Task: estimate the rev-vdW-DF2 result for Ti in place of one Ni atom 5.2 Å below the ferromagnetic Ni(100) surface.
Answer: vertical offset of Ti above the highest atoms of the clean substrate -5.16 angstrom, off-site displacement of Ti 0.03 angstrom, shortest d(Ti–Ni) 2.47 angstrom, Ti Bader charge 1.27 e, change in the slab's magnetic moment -3.7 μB and maximum host-atom displacement 0.07 angstrom

Q: What does rev-vdW-DF2 give for Ti in place of one Al atom in the top plane of the Al(111) surface?
A: The vertical offset of Ti above the highest atoms of the clean substrate is -0.15 angstrom, the off-site displacement of Ti is 0.15 angstrom, the shortest d(Ti–Al) is 2.76 angstrom, the Ti Bader charge is 0.80 e and the maximum host-atom displacement is 0.05 angstrom.

Q: What does rev-vdW-DF2 give for substitutional Ti at a site 0.7 Å below the Ru(10-10) surface?
A: The vertical offset of Ti above the highest atoms of the clean substrate is -0.65 angstrom, the off-site displacement of Ti is 0.04 angstrom, the shortest d(Ti–Ru) is 2.64 angstrom, the Ti Bader charge is 1.23 e and the maximum host-atom displacement is 0.06 angstrom.

Q: What does rev-vdW-DF2 give for Ti in place of one Rh atom 2.2 Å below the stepped Rh(211) surface?
A: The vertical offset of Ti above the highest atoms of the clean substrate is -2.15 angstrom, the off-site displacement of Ti is 0.09 angstrom, the shortest d(Ti–Rh) is 2.53 angstrom, the Ti Bader charge is 1.41 e and the maximum host-atom displacement is 0.03 angstrom.

Q: What does rev-vdW-DF2 give for Ti in place of one Al atom 2.1 Å below the Al/Ni-terminated NiAl(110) surface?
A: The vertical offset of Ti above the highest atoms of the clean substrate is -2.05 angstrom, the off-site displacement of Ti is 0.08 angstrom, the shortest d(Ti–Ni) is 2.39 angstrom, the shortest d(Ti–Al) is 2.89 angstrom, the Ti Bader charge is 1.23 e and the maximum host-atom displacement is 0.06 angstrom.

Task: estimate the rev-vdW-DF2 result for Ti_W in WSi2(112) (tetragonal, Si-terminated, site depth 1.2 Å).
Answer: vertical offset of Ti above the highest atoms of the clean substrate -1.08 angstrom, off-site displacement of Ti 0.13 angstrom, shortest d(Ti–Si) 2.53 angstrom, Ti Bader charge 1.09 e and maximum host-atom displacement 0.21 angstrom

Q: What does rev-vdW-DF2 give for the hexagonal MoSi2(10-11) surface (Si-terminated) containing one Ti-on-Mo point defect at a depth of 2.4 Å?
A: The vertical offset of Ti above the highest atoms of the clean substrate is -2.32 angstrom, the off-site displacement of Ti is 0.05 angstrom, the shortest d(Ti–Si) is 2.51 angstrom, the Ti Bader charge is 1.09 e and the maximum host-atom displacement is 0.06 angstrom.

Task: estimate the rev-vdW-DF2 result for Ti in place of one Rh atom 0.2 Å below the Al/Rh-terminated RhAl(110) surface.
Answer: vertical offset of Ti above the highest atoms of the clean substrate 0.16 angstrom, off-site displacement of Ti 0.35 angstrom, shortest d(Ti–Al) 2.72 angstrom, shortest d(Ti–Rh) 2.86 angstrom, Ti Bader charge 0.95 e and maximum host-atom displacement 0.16 angstrom

Q: What does rev-vdW-DF2 give for Ti in place of one Mo atom in the top plane of the Mo(100) surface (remark: a whole plane shifted sideways, so it may depend on the slab's size)?
A: The vertical offset of Ti above the highest atoms of the clean substrate is 0.10 angstrom, the off-site displacement of Ti is 0.26 angstrom, the shortest d(Ti–Mo) is 2.64 angstrom, the Ti Bader charge is 0.87 e and the maximum host-atom displacement is 0.34 angstrom.

Q: What does rev-vdW-DF2 give for the δ-Ni2Si(100) slab in which one Si atom 3.1 Å below the Ni-terminated surface is replaced by Ti (axes b < a < c)?
A: The vertical offset of Ti above the highest atoms of the clean substrate is -2.94 angstrom, the off-site displacement of Ti is 0.14 angstrom, the shortest d(Ti–Ni) is 2.36 angstrom, the Ti Bader charge is 1.23 e and the maximum host-atom displacement is 0.17 angstrom.

Q: What does rev-vdW-DF2 give for Ti in place of one Al atom 5.4 Å below the Al-terminated Al3Ti(110) surface?
A: The vertical offset of Ti above the highest atoms of the clean substrate is -5.33 angstrom, the off-site displacement of Ti is 0.03 angstrom, the shortest d(Ti–Al) is 2.72 angstrom, the r(Ti–Ti) to the nearest neighbouring Ti atom is 2.85 angstrom, the Ti Bader charge is 0.69 e and the maximum host-atom displacement is 0.05 angstrom.

Q: What does rev-vdW-DF2 give for Al-terminated RuAl(100) with one Al atom in the surface plane replaced by Ti?
A: The vertical offset of Ti above the highest atoms of the clean substrate is 0.04 angstrom, the off-site displacement of Ti is 0.04 angstrom, the shortest d(Ti–Ru) is 2.46 angstrom, the shortest d(Ti–Al) is 2.86 angstrom, the Ti Bader charge is 1.12 e and the maximum host-atom displacement is 0.04 angstrom.

Q: What does rev-vdW-DF2 give for Ti in place of one Si atom in the top plane of the Si/Ti-terminated C54-TiSi2(131) surface (axes a < b < c)?
A: The vertical offset of Ti above the highest atoms of the clean substrate is -0.13 angstrom, the off-site displacement of Ti is 0.14 angstrom, the shortest d(Ti–Si) is 2.55 angstrom, the r(Ti–Ti) to the nearest neighbouring Ti atom is 2.56 angstrom, the Ti Bader charge is 0.61 e and the maximum host-atom displacement is 0.15 angstrom.

Q: What does rev-vdW-DF2 give for Ti in place of one Co atom 0.7 Å below the Si-terminated CoSi2(111) surface?
A: The vertical offset of Ti above the highest atoms of the clean substrate is -0.23 angstrom, the off-site displacement of Ti is 0.46 angstrom, the shortest d(Ti–Si) is 2.57 angstrom, the Ti Bader charge is 1.13 e and the maximum host-atom displacement is 0.55 angstrom.

Q: What does rev-vdW-DF2 give for substitutional Ti at a site 4.4 Å below the Ir(111) surface?
A: The vertical offset of Ti above the highest atoms of the clean substrate is -4.40 angstrom, the off-site displacement of Ti is 0.00 angstrom, the shortest d(Ti–Ir) is 2.69 angstrom, the Ti Bader charge is 1.44 e and the maximum host-atom displacement is 0.04 angstrom.

Q: What does rev-vdW-DF2 give for substitutional Ti on one Al site 2.3 Å below the Al-terminated θ-CuAl2(001) surface?
A: The vertical offset of Ti above the highest atoms of the clean substrate is -2.22 angstrom, the off-site displacement of Ti is 0.08 angstrom, the shortest d(Ti–Cu) is 2.63 angstrom, the shortest d(Ti–Al) is 2.76 angstrom, the Ti Bader charge is 1.04 e and the maximum host-atom displacement is 0.23 angstrom.